DFT results

1. Hf3B2N2 (P-6m2, no. 187): r²SCAN net spin moment 0.00 Bohr magnetons per atom
2. LiI3 (P42/m, no. 84): r²SCAN net spin moment 0.00 Bohr magnetons per atom
3. AgBrF4 (C2/m, no. 12): r2SCAN+rVV10 net spin moment 0.00 Bohr magnetons per atom
4. BaAg2GeAs (I4mm): r2SCAN+rVV10 net spin moment 0.00 Bohr magnetons per atom